Simulation summary

When the product complex of the gas-phase protolysis Rh(acac)3 + HI → Rh(acac)2I + Hacac (singlet; Hacac: acetylacetone (enol), acac: acetylacetonate) is calculated with ωB97X-D3(BJ), the Rh-O distance (bond that the reaction breaks) is 2.06 Å, the Rh-O Mayer bond order (bond that the reaction breaks) is 0.29, the H-I distance (bond that the reaction breaks) is 4.20 Å, the H-I Mayer bond order (bond that the reaction breaks) is 0.00, the Rh-I distance (bond that the reaction forms) is 2.60 Å and the Rh-I Mayer bond order (bond that the reaction forms) is 0.98. We ran scalar-relativistic PBE0 on an isolated pair of neutral P and Sc atoms (lowest electronic state found, relative to the separate atoms) (remark: not checked against measurements) and found that its interaction energy (0.45 Å apart) is 962.1 eV, its interaction energy (0.5 Å apart) is 719.5 eV, its interaction energy (0.6 Å apart) is 434.8 eV, its interaction energy (0.7 Å apart) is 284.2 eV, its interaction energy (0.8 Å apart) is 187.7 eV and its interaction energy (0.9 Å apart) is 119.6 eV. We ran optB88-vdW//rev-vdW-DF2 on the reaction BC* → B* + C* on Si-terminated MnP-type RhSi(011) (axes b < a < c) (remark: not checked against measurements) and found that its reaction energy (each species adsorbed separately) is 1.13 eV. We ran rev-vdW-DF2//r2SCAN+rVV10 on the reaction SiH4(g) + H* → SiH3* + H2(g) (exchange with a surface group; the molecule's Si atom gives one of its own H atoms to the leaving group, and takes the surface's) at a surface Si atom on Si(001)-(2×1):H (A = 2.36 nm² per surface cell) (remark: not checked against measurements) and found that its adsorption energy before reaction (negative if bound) is -0.20 eV, its reaction energy (from the separated reactants to the separated products) is -0.21 eV, its reaction energy (from the separated reactants to the adsorbed products, before desorption) is -0.24 eV and its desorption energy of the gaseous product is 0.03 eV. When the Langmuir–Hinshelwood step cyclo[C(CH2CH3)CHCH(O)CHCHCH](a) + O(a) → cyclo[C(CHCH3)CHCH(O)CHCHCH](a) + OH(a) over Mo(111) is calculated with harmonic transition-state theory on RPBE//rev-vdW-DF2, the log10 of the forward rate constant in s⁻¹ (200 °C, per site at unit coverages) is 7.3, the log10 of the forward rate constant in s⁻¹ (300 °C, per site at unit coverages) is 8.2, the log10 of the forward rate constant in s⁻¹ (400 °C, per site at unit coverages) is 8.9 and the log10 of the backward rate constant in s⁻¹ (300 °C, per site at unit coverages) is 10.1. When Ti_Al in the TiN(001)/a-Al2O3/TiN(001) stack (interface 1, 2.0 Å from the electrode's outermost plane, site with 4 O neighbours, 8.6×10¹³ per cm²) is calculated with HSE (remark: one site in one model; the defect moves or rebonds away from this site; includes a wider rearrangement of the stack; its own relaxation would lower it; far spins add noise; a hybrid's energy for a metal is a doubtful reference; not checked against measurements), the formation energy at the electrode's Fermi level (against hcp Ti and fcc Al) is 0.17 eV. When monoclinic (P21/c) HfO2 with Gd on 6.25% of the cation sites, Ti on 3.12% of the cation sites and compensating vacancies on 1.56% of the O sites (stress-free, one quasi-random Hf29Gd2TiO63 cell) is calculated with r2SCAN+rVV10, the density is 9.813 g/cm³ and the effective polar phonon frequency is 339 cm-1. We ran DD-RSH-CAM on a Mg atom occupying a Ce lattice site (Mg(Ce)) in fluorite ceria (remark: r2SCAN misplaces the host's 4f levels) and found that its transition level above valence band (+1/0) is 1.89 eV, its transition level below conduction band (+1/0) is 3.25 eV, its transition level above valence band (0/-2) is 2.16 eV and its transition level below conduction band (0/-2) is 2.98 eV. When the gas-phase ion-pair formation e⁻ + GaMe2(tBu) → GaMe2⁻ + tBu⁺ + e⁻ is calculated with PBE0-D3(BJ)//ωB97X-D3(BJ) (remark: not checked against measurements), the thermochemical threshold energy at 0 K is 8.41 eV. When a single Cu adatom on Cu(111) with 25% of the surface-layer atoms replaced by W is calculated with transition-state theory on RPBE with PBEsol's prefactor (remark: not checked against measurements; the added element's arrangement is assumed; only a scale, as the barrier is under 3 kT), the rate per path of hopping in the easiest direction (400 °C) is 1.4e+11 s⁻¹. We ran GGA-PBEsol on D019 MoRh3 (remark: not checked against measurements) and found that its Fermi surface area summed over both spins is 34.5 Å⁻², its mean Fermi velocity is 4.36 ×10⁵ m/s and its density of states at the Fermi level is 0.825 states/(eV atom). When PH3 adsorbed on hydroxylated bixbyite In2O3(111), with 3.4 bridging OH per nm² (coverage 0.56 per nm², intact) is calculated with r2SCAN+rVV10, the net Bader charge on the adsorbate is 0.11 e and the vacuum level shift on adsorption is -0.20 eV. We ran transition-state theory on PBEsol with r2SCAN+rVV10's prefactor on a single H adatom on bare β-Si3N4(0001) (remark: the same calculation in r2SCAN+rVV10 missed its lab check on barriers; the surface is metastable, as it has a lower form) and found that its rate per path of hopping in the easiest direction (25 °C) is 1.2e-21 s⁻¹, its rate per path of hopping in the easiest direction (100 °C) is 8.7e-15 s⁻¹, its rate per path of hopping in the easiest direction (250 °C) is 5.9e-07 s⁻¹ and its rate per path of hopping in the easiest direction (400 °C) is 0.014 s⁻¹. We ran r2SCAN+rVV10//rev-vdW-DF2 on the splitting of surface-bound HCOOH into surface-bound COOH and H on the ruthenium (0001) surface already carrying 1.3 ethylcyclopentadienyl ligands per square nanometer (in-plane cell area 1.59 nm²) (remark: not checked against measurements) and found that its reaction energy (each species adsorbed separately) is -1.10 eV. We ran r2SCAN+rVV10 on the band of the antisymmetric Hf-O stretch of O bonded to three Hf (mixed with the skeletal bend at Hf bonded to Cl and six O; one mode per cell) at the reacting site before the step O-H* + O-HfCl3* → (O)2HfCl2* + HCl (earlier: HfCl4 binds at O-H and loses Cl as HCl) on hydroxylated m-HfO2(-111) with 2.3 terminal and 2.3 bridging OH groups per nm² (in-plane cell area of 1.3 nm²) (remark: such values missed their lab check in r2SCAN+rVV10) and found that its harmonic wavenumber is 668 cm-1 and its harmonic wavenumber with D in place of H is 681 cm-1. We ran r²SCAN on an O atom (neighbours Zn at 2.00 Å (which has 4 O), In at 2.11 Å (5 O), In at 2.17 Å (5 O), In at 2.26 Å (4 O); 2.55 Å from the defect) at an O vacancy holding one H (charge 0; as H on metal; the missing O was bonded to 2 In and 2 Zn; nearest metals In at 1.8 Å, In at 2.0 Å, In at 2.5 Å, Zn at 2.5 Å and Zn at 2.8 Å) in amorphous 5:1:6 indium-gallium-zinc oxide (remark: a learned potential made the glass; it may ionize in a larger cell; this form is never the stable one in HSE06) and found that its net s spin on the atom (in its PAW sphere) is 0.004 electrons and its net p spin on the atom (in its PAW sphere) is 0.043 electrons. We ran r²SCAN on an O atom (bonded to 2 Ga and 1 Zn at 1.82 to 2.02 Å) in amorphous 1:2:1 indium-gallium-zinc oxide (pristine, quenched model 3) (remark: such values missed their lab check; a learned potential made the glass) and found that its quadrupole coupling C_Q of ¹⁷O is 4.85 MHz and its field-gradient asymmetry η is 0.89. We ran r²SCAN on a substitutional nitrogen impurity (N_O) in amorphous InGaZnO4 prepared by melt quenching at 270 K/ps (O site with initial bond lengths O–Zn = 2.00 and 2.00 Å, O–In = 2.09 Å, O–Ga = 2.26 Å) (remark: a learned potential made the glass; not checked against measurements, and a related check on crystals missed; a single hole may be bound too weakly; one site in one model; includes a lasting rearrangement of the glass) and found that its effective correlation energy U is 0.20 eV. When the gas-phase DEA reaction YOBr + e⁻ → YBr⁻ + O is calculated with B2GP-PLYP-D3(BJ)//ωB97X-D3(BJ) (remark: not checked against measurements), the thermochemical threshold energy at 0 K is 6.11 eV. When gaseous RuH⁻ (triplet, anion of: ruthenium monohydride) is calculated with ωB97X-D3(BJ), the Ru-H distance is 1.618 Å. When an intermediate in the gas-phase ligand-exchange reaction Ir(CH2CHCH2)(CO)3 + AlH3 → IrH(CO)3 + AlH2(CH2CHCH2) (singlet, both breaking and forming bonds present, off the reaction path) is calculated with r2SCAN-D4//ωB97X-D3(BJ) (remark: not checked against measurements), the enthalpy at 298 K relative to the separated reactants is -99.1 kJ/mol. When the tetragonal polymorph of ZrO2 (P42/nmc) with 12.5% of its cations replaced by Si so that one cation plane normal to the polar phase's a axis is filled before the adjacent one is started (σ = 0, Zr28Si4O64 supercell) is calculated with r2SCAN+rVV10 (remark: the tetragonal cell is distorted, and is tetragonal only on average), the effective coordination number of Si is 4.0, the mean bond length of Si is 1.656 Å, the effective coordination number of Zr is 6.6, the mean bond length of Zr is 2.145 Å, the effective coordination number of O is 2.7 and the mean bond length of O is 2.019 Å. We ran ωB97X-D3(BJ) on gaseous InMe(SiH3)⁻ (singlet, anion of: methyl(silyl)indium) and found that its zero-point energy is 1.532 eV. When dissociative attachment of a free electron to an isolated TiCl molecule to form Ti⁻ and Cl is calculated with CCSD(T)//ωB97X-D3(BJ) (remark: not checked against measurements), the thermochemical threshold energy at 0 K is 4.33 eV. We ran ωB97M-V//ωB97X-D3(BJ) on the gas-phase reaction Ca(O2CH)⁻ → Ca + O2CH⁻ (remark: not checked against measurements) and found that its dissociation energy at 0 K is 1.94 eV. When the gas-phase reaction SiH3(NHtBu) → SiH3 + NHtBu is calculated with a collision-limit estimate on r2SCAN-D4//PBE0-D3(BJ) (remark: not checked against measurements), the log10 of an upper bound on the high-pressure rate constant in s⁻¹ (200 °C) is -22.0, the log10 of an upper bound on the high-pressure rate constant in s⁻¹ (300 °C) is -14.8 and the log10 of an upper bound on the high-pressure rate constant in s⁻¹ (400 °C) is -9.8. When gaseous Ru(CO)3(PH3)⁺ (doublet, cation of: tricarbonyl(phosphine)ruthenium) is calculated with ωB97X-D3(BJ), the zero-point energy is 1.455 eV. When a C dangling bond (backed by three Si) with added F (charge 0; at the interface at the C face (000-1) of 4H-SiC; nearest its centre are C at 0.7 Å, F at 0.7 Å and Si at 2.2 Å) in a stack of SiO2/4H-SiC (polar faces, model 3) is calculated with PBEsol on HSE06 geometries (remark: atoms' shifts narrowly missed their lab check; one small model of the interface), the initial-state C 1s binding-energy shift caused by the defect (one atom 0.7 Å from the defect's centre) is 1.78 eV, the initial-state Si 2p binding-energy shift caused by the defect (mean over 3 atoms 2.2 Å from the defect's centre) is 0.01 eV, the initial-state O 1s binding-energy shift caused by the defect (one atom 3.0 Å from the defect's centre) is -0.06 eV, the initial-state C 1s binding-energy shift caused by the defect (mean over 3 atoms 3.1 Å from the defect's centre) is 0.03 eV, the initial-state C 1s binding-energy shift caused by the defect (mean over 2 atoms 3.2 Å from the defect's centre) is 0.03 eV and the initial-state O 1s binding-energy shift caused by the defect (one atom 3.2 Å from the defect's centre) is -0.13 eV. We ran PBE0-D3(BJ)//ωB97X-D3(BJ) on the gas-phase dissociative ionization e⁻ + IrCp(SMe2) → Ir(SMe2) + Cp⁺ + 2 e⁻ (remark: not checked against measurements; a ground state's spin is unsure) and found that its thermochemical threshold energy at 0 K is 11.73 eV. We ran rev-vdW-DF2//r2SCAN+rVV10 on the reaction ZnCl2(PEt3)2* + 2 H* (on O) → Zn vacancy holding 2 H + ZnCl2(PEt3)2(g) at a top Zn atom (originally bonded to 3 O) on clean (10-10)-oriented slab of wurtzite ZnO (surface area of 1.34 nm² per cell) (remark: not checked against measurements) and found that its desorption energy of the etch product is 3.11 eV. When rock-salt YS (space group Fm-3m) is calculated with r²SCAN (remark: not checked against measurements), the squared Drude plasma energy is 47.5 eV². When the reaction OH* + aniline → NHPh* + H2O (surface group's replacement) on α-cristobalite SiO2(101) terminated by 4.9 non-geminal single silanol groups per nm² (A = 1.63 nm² per surface cell) is calculated with transition-state theory on ωB97M-V//r2SCAN+rVV10 (remark: not checked against measurements), the log10 of the rate constant of crossing the barrier in s⁻¹ (from the adsorbed state, 300 °C) is -3.2 and the log10 of the rate constant of crossing the barrier in s⁻¹ (from the adsorbed state, 400 °C) is -0.9.